Formula  Symmetry  Functional  Ionization potential (same functional as the slab calculation) [eV]  Electron affinity calculated with the slab's functional [eV]
(1 0 0) tetragonal LiBaSF surface  P4/nmm, No. 129  r2SCAN  4.83  0.76